First-principles data

monoclinic CFe2GeSiZr2 (Cm, No. 8); r2SCAN; Bader volume averaged over Zr sites 13.7 Å³; Bader volume averaged over Fe sites 11.8 Å³; Bader volume averaged over Ge sites 19.3 Å³; Bader volume averaged over Si sites 17.8 Å³; Bader volume averaged over C sites 12.4 Å³
monoclinic Na3NdPm2Te6 (C2/m, No. 12); r2SCAN+rVV10; average electron effective mass 0.44 mₑ
monoclinic La2PuTe6Tl3 (C2/m, No. 12); r2SCAN+rVV10 shifted to the HSE06 gap; computed absorption edge offset above E_g 0.17 eV; direct absorption onset at α = 10 μm⁻¹ 2.83 eV; absorption coefficient at 589 nm from direct transitions 2.8 per μm; maximum theoretical PV efficiency for a 0.5-micrometer-thick absorber (direct absorption only) 25.6 %
trigonal ordered Cs1.5Na0.5HgF4 (P-3m1, No. 164); r2SCAN + spin-orbit coupling; valence-band spin splitting 0.00 meV; valence-band spin-splitting constant 0.00 eV Å; conduction band spin-splitting energy 0.00 meV; spin-splitting coefficient α_CB 0.00 eV Å
C5H6O2S3Se (P21/c); r2SCAN; r2SCAN gap without SOC 1.89 eV
hexagonal Ga3V2Zr3 (P63/mcm, No. 193); r2SCAN; ΔH_f -0.52 eV/atom
Ba2B2O5 (P-1); r2SCAN; volume 15.8 Å³/atom
rhombohedral As3KMg4 (R-3m, No. 166); r2SCAN+rVV10; d_NN(Mg–As) 2.55 Å; d_NN(K–As) 3.41 Å
hexagonal S4V3 (P63/m, No. 176); r2SCAN; optical reflectivity R at 450 nm 31 %; optical reflectivity R at 550 nm 31 %; optical reflectivity R at 633 nm 32 %; optical reflectivity R at 650 nm 33 %
triclinic Zn3Sb2(NH3)12S8·2NH3 (P-1, No. 2); r2SCAN+rVV10; elastic constant C24 0.4 GPa; elastic constant C25 0.6 GPa; elastic constant C26 -3.9 GPa; elastic constant C34 0.8 GPa; elastic constant C35 3.6 GPa; elastic constant C36 -1.8 GPa
TlBa3US6 (R-3c); r2SCAN+rVV10; Bader volume averaged over Tl sites 32.4 Å³; Bader volume averaged over Ba sites 27.3 Å³; Bader volume averaged over U sites 17.8 Å³; Bader volume averaged over S sites 31.3 Å³
Mg3Ga2Al2 (Immm); r2SCAN; ΔH_f -0.06 eV/atom
BaAuSn2 (Cmcm); r2SCAN; d_NN(Au–Sn) 2.83 Å; d_NN(Ba–Sn) 3.49 Å
WNi2Ir2 (C2/m); r2SCAN; W 5d partial density of states at the Fermi level per eV per W atom 0.70; Ni 3d partial density of states at the Fermi level per eV per Ni atom 1.21; Ir 5d partial density of states at the Fermi level per eV per Ir atom 0.97
tetragonal IrNb2Ni2 (P4/mbm, No. 127); r2SCAN; resistivity–mean free path product along the worst axis 25.0 ×10⁻¹⁶ Ω m²
tetragonal Co4Si2Y (P42/mnm, No. 136); r2SCAN; Y 4d partial density of states at the Fermi level per eV per Y atom 0.42; Co 3d partial density of states at the Fermi level per eV per Co atom 0.87; Si 3p partial density of states at the Fermi level per eV per Si atom 0.28
rokühnite (FeCl2·2H2O); r2SCAN+U+rVV10; shear modulus 10.7 GPa; Young's modulus (Y) 28.7 GPa; Poisson ratio 0.34; density 2.48 g/cm3; incompressibility K 25.7 GPa; A_U 2.4 [measured: density 2.358 g/cm³]
cubic MoTi2V (F-43m, No. 216); r2SCAN; average Bader charge of Ti 0.84 e; average Bader charge of V 0.14 e; average Bader charge of Mo -1.83 e
Eu3Lu2Sb3O14 (R-3m); r2SCAN; Eu spin moment magnitude (with SOC) 6.40 Bohr magnetons; total spin magnetic moment with spin-orbit coupling 19.89 μB per formula unit
tetragonal Ca2Cs3I7 (I4/mmm, No. 139); HSE06; computed energy gap 4.74 eV
triclinic C13H8BrNO3S (P-1, No. 2); r2SCAN+rVV10; electron occupation of the 2p subshell per carbon atom 2.7; barycentre of the filled part of the C 2p band referenced to the valence band edge E_v -4.72 eV; electron occupation of the 1s subshell per hydrogen atom 0.7; barycentre of the filled part of the H 1s band referenced to the valence band edge E_v -5.85 eV; electron occupation of the 2p subshell per oxygen atom 4.4; barycentre of the filled part of the O 2p band referenced to the valence band edge E_v -3.36 eV
monoclinic Ca3La2Rh2 (C2/m, No. 12); r2SCAN; electron occupation of the 5d subshell per lanthanum atom 2.4; La 5d-band center vs. E_F (occupied states) -1.89 eV; electron occupation of the 4f subshell per lanthanum atom 0.2; La 4f-band center vs. E_F (occupied states) -2.22 eV; electron occupation of the 4d subshell per rhodium atom 8.6; Rh 4d-band center vs. E_F (occupied states) -2.46 eV
tetragonal InMg2Sr (P4/nmm, No. 129); r2SCAN; interband imaginary permittivity ε″ at 3 eV 5.1; interband imaginary permittivity ε″ at 5 eV 2.4
K3TaO4 (I-42m); r2SCAN; hole effective mass in the ab plane 20 mₑ; effective mass of holes in the c direction 6.0 mₑ
WMo2Te2Se4 (P3m1); r2SCAN+rVV10; dE_g/dP 20.8 meV/GPa; computed V(dE_g/dV) -0.70 eV; computed direct-gap volume deformation potential a_V -1.93 eV; incompressibility K 33.5 GPa
triclinic Ag2BiS3 (P-1, No. 2); r2SCAN; N(E_F) including spin-orbit coupling 0.40 per eV per atom
triclinic FFe2Li2O9P2 (P1, No. 1); r2SCAN+U; splitting between the top valence band and the next same-spin band 0.05 eV
orthorhombic CuInS5Sb2 (Cmc21, No. 36); r2SCAN; average Bader charge of Cu 0.55 e; average Bader charge of In 1.36 e; average Bader charge of Sb 1.25 e; average Bader charge of S -0.88 e
monoclinic I4KSb (C2/m, No. 12); r2SCAN+rVV10 shifted to the HSE06 gap; refractive index at 589 nm at 29° to the c axis 2.70; refractive index at 589 nm in a direction 43° from the a axis 2.84; refractive index n_b at 589 nm 2.85
hexagonal B6CrTa2 (P6/mmm, No. 191); r2SCAN; N(E_F) including spin-orbit coupling 0.20 per eV per atom; cohesive energy per atom with spin-orbit coupling (SOC) 6.78 eV/atom
tetragonal Rh9Ti2V (P4/mmm, No. 123); r2SCAN; Bader volume averaged over Ti sites 8.9 Å³; Bader volume averaged over V sites 9.1 Å³; Bader volume averaged over Rh sites 15.4 Å³
orthorhombic AgCs2MnS4 (Fddd, No. 70); r2SCAN+rVV10; magnetic moment 0.00 μB/atom